Simulation summary

β-Ga2O3(1 0 0) surface [#12], 6.1 Å film; PBE+D4; ionization potential 7.05 eV
gamma-CuTi [#129]; DFT (PBE); DOS near EF (about ±0.2 eV) 0.616 states/eV per atom; average vF 3.634 10⁵ m/s